Computed values

With DFT-LDA, we obtain for rutile GeO2 ([001], [100] shear strain component = +4.5%) an energy relative to the unstrained cell of 9.018 meV/atom and a shear stress of 6.935 GPa. With r²SCAN, we obtain for GaAl3N4 (space group R-3m) (+1.5% uniaxial strain along [1-100]) an energy relative to the unstrained cell of 2.979 meV/atom and a uniaxial stress, positive in tension of 7.530 GPa. With PET-MAD-S 1.6 (machine-learned potential), we obtain for BeS (space group P4_2/mnm) (+4.5% biaxial strain parallel to (001)) an energy relative to the unstrained cell of 32.15 meV/atom and a mean in-plane stress, positive in tension of 7.284 GPa. With MACE-MPA-0 (machine-learned potential), we obtain for NaIn2I3 (space group Immm) (ε_biax = -4.5% in the (010) plane, all other strains zero) an energy relative to the unstrained cell of 25.60 meV/atom and a mean in-plane stress, positive in tension of -2.539 GPa. With r²SCAN, we obtain for In6NP2As3 (space group P3m1) (+1% biaxial strain in the (0001) plane) an energy relative to the unstrained cell of 2.053 meV/atom and a mean in-plane stress, positive in tension of 1.283 GPa. Calculations on geikielite (MgTiO3) (space group R-3) (-1.5% strain applied along the [0001] axis) with vdW-DF-cx yield an energy relative to the unstrained cell of 1.624 meV/atom and a uniaxial stress, positive in tension of -3.325 GPa. Calculations on RuAsTe (space group P2_1/c) ([100], [010] shear strain component = +5.4%) with MACE-MPA-0 (machine-learned potential) yield an energy relative to the unstrained cell of 19.72 meV/atom and a shear stress of 5.696 GPa. With SevenNet-0 (machine-learned potential), we obtain for In5NP4 (space group R3m) (-3% strain applied along the [0001] axis) an energy relative to the unstrained cell of 6.021 meV/atom and a uniaxial stress, positive in tension of -2.681 GPa. Calculations on InSbSe3 (space group Cmc21) (+3% uniaxial strain along [100]) with DFT-LDA yield an energy relative to the unstrained cell of 4.759 meV/atom and a uniaxial stress, positive in tension of 1.951 GPa. With MACE-MPA-0 (machine-learned potential), we obtain for Ag2Ga2SeSTe2 (space group C2) (ε_biax = +1% in the (001) plane, all other strains zero) an energy relative to the unstrained cell of 1.560 meV/atom and a mean in-plane stress, positive in tension of 0.880 GPa. With GGA-PBEsol, we obtain for Si6CSn2Ge3 (space group C2) (+0.8% biaxial strain parallel to (001)) an energy relative to the unstrained cell of 1.320 meV/atom and a mean in-plane stress, positive in tension of 1.279 GPa. Calculations on MgYScHfO6 (space group R3) (ε_biax = -3.6% in the (0001) plane, all other strains zero) with DFT-LDA yield an energy relative to the unstrained cell of 45.28 meV/atom and a mean in-plane stress, positive in tension of -18.56 GPa. With GGA-PBEsol, we obtain for HgTl2PbCl4 (space group C2/m) (-2% biaxial strain parallel to (100)) an energy relative to the unstrained cell of 1.958 meV/atom and a mean in-plane stress, positive in tension of -0.534 GPa. Calculations on MoSeTe (space group R3m) (+3% biaxial strain parallel to (0001)) with r²SCAN+rVV10 yield an energy relative to the unstrained cell of 21.83 meV/atom and a mean in-plane stress, positive in tension of 4.971 GPa. Calculations on BaCaAg2As2 (space group P-3m1) (+1% biaxial strain in the (11-20) plane) with r²SCAN+SOC yield an energy relative to the unstrained cell of 1.588 meV/atom and a mean in-plane stress, positive in tension of 1.005 GPa. With PET-OMat-S (machine-learned potential), we obtain for zinc-blende GaN (space group F-43m) (+2.25% strain along [111], no Poisson relaxation) an energy relative to the unstrained cell of 6.308 meV/atom and a uniaxial stress, positive in tension of 7.654 GPa. With SevenNet-l3i5 (machine-learned potential), we obtain for Sc2ZnIn (space group P4/mmm) ([100], [001] shear strain component = +4.5%) an energy relative to the unstrained cell of 3.564 meV/atom and a shear stress of 1.244 GPa. With PET-MAD-S 1.6 (machine-learned potential), we obtain for SrLaPSe (space group R3m) (-0.8% biaxial strain parallel to (0001)) an energy relative to the unstrained cell of 1.120 meV/atom and a mean in-plane stress, positive in tension of -0.777 GPa. With GGA-PBEsol, we obtain for Ga2Al2BP5 (space group R3m) (+0.5% biaxial strain in the (10-10) plane) an energy relative to the unstrained cell of 0.567 meV/atom and a mean in-plane stress, positive in tension of 0.975 GPa. Calculations on NaLiBe2Sb2 (space group P-3m1) (+3.6% strain applied along the [11-20] axis) with AM05 yield an energy relative to the unstrained cell of 7.081 meV/atom and a uniaxial stress, positive in tension of 3.210 GPa. With r²SCAN+rVV10, we obtain for RbScGeCl6 (space group P312) (-2.25% biaxial strain parallel to (10-10)) an energy relative to the unstrained cell of 1.439 meV/atom and a mean in-plane stress, positive in tension of -0.346 GPa. Calculations on BaScGeF (space group P4/nmm) (+1% biaxial strain parallel to (110)) with SevenNet-0 (machine-learned potential) yield an energy relative to the unstrained cell of 1.263 meV/atom and a mean in-plane stress, positive in tension of 0.775 GPa. With Tersoff (force field), we obtain for 8H-SiC (+1% biaxial strain parallel to (0001)) an energy relative to the unstrained cell of 3.752 meV/atom and a mean in-plane stress, positive in tension of 5.846 GPa. Calculations on alpha-rhombohedral B (+1.2% biaxial strain parallel to (0001)) with r²SCAN+D4 yield an energy relative to the unstrained cell of 3.629 meV/atom and a mean in-plane stress, positive in tension of 6.566 GPa.